Simulation summary

[r2SCAN] Pb2AlNbO6 (space group Pm), neutral Pb vacancy, 30-atom cell, from the pure elements (remark: doubtful): formation enthalpy = 4.27 eV
[PBEsol] Pt2GeSi (space group Pmn21), Al substituting for Ge, 1 in 8: DOS near E_F (about ±0.4 eV) = 0.250 states/eV per atom